r2SCAN meta-GGA run on Ba2LaCu3O7 (space group Pmmm) finished: largest atomic moment = 0.43 μB, magnetisation = 0.00 T, size of the spin polarisation at Fermi level = 0.00 %, lead of parallel spins over the best other order = -28 meV per magnetic atom
r2SCAN+rVV10 run on LiMg₄Cu₄Ge₄ (space group #215) finished: width of the clear window above the lowest plasmon = 0.00 eV, width of the hyperbolic range of photon energy = 0.00 eV, chroma C* = 37, lightness L* = 49, redness a* = 12, yellowness b* = -36